Calculated properties

When monoclinic Na2MgZrS4 (P2/m) (gap: G0W0) is calculated with the Bethe-Salpeter equation (on r²SCAN's bands, from G0W0's gap), the calculated photon energy of the first bright exciton (counted from G0W0's gap) is 2.24 eV.

We ran the Bethe-Salpeter equation (on r²SCAN's bands, from G0W0's gap) on triclinic NH4Na2Tl3Be2InAlF14 (P1) and found that its calculated photon energy of the first bright exciton (counted from G0W0's gap) is 5.53 eV.

When KCdCl3 (Pnma) (gap: G0W0) is calculated with the Bethe-Salpeter equation (on r²SCAN's bands, from G0W0's gap), the calculated photon energy of the first bright exciton (counted from G0W0's gap) is 5.73 eV.

When Cs2CaGeCl6 (Fm-3m) (gap: G0W0) is calculated with the Bethe-Salpeter equation (on r²SCAN's bands, from G0W0's gap), the calculated photon energy of the first bright exciton (counted from G0W0's gap) is 5.26 eV.

When Ba2HfTiO6 (P4/mmm) (gap: G0W0) is calculated with the Bethe-Salpeter equation (on r²SCAN's bands, from G0W0's gap), the calculated photon energy of the first bright exciton (counted from G0W0's gap) is 3.49 eV.

We ran the Bethe-Salpeter equation (on r²SCAN's bands, from G0W0's gap) on HfTi3O8 (P-1) and found that its calculated photon energy of the first bright exciton (counted from G0W0's gap) is 3.72 eV.

When triclinic (C2H6)(CH4)(HCl)2(PBrF2) (P1) is calculated with the Bethe-Salpeter equation (on r²SCAN's bands, from G0W0's gap), the calculated photon energy of the first bright exciton (counted from G0W0's gap) is 5.79 eV.

We ran the Bethe-Salpeter equation (on r²SCAN's bands, from G0W0's gap) on cubic Sr2Al3O6 (I-43m) (gap: G0W0) and found that its calculated photon energy of the first bright exciton (counted from G0W0's gap) is 1.72 eV.

We ran the Bethe-Salpeter equation (on r²SCAN's bands, from G0W0's gap) on triclinic Sn(C2H6)(HF)2F2·2H2O (P1) (gap: G0W0) and found that its calculated photon energy of the first bright exciton (counted from G0W0's gap) is 6.59 eV.

When Cs3SbF6 (R3) (gap: G0W0) is calculated with the Bethe-Salpeter equation (on r²SCAN's bands, from G0W0's gap), the calculated photon energy of the first bright exciton (counted from G0W0's gap) is 5.77 eV.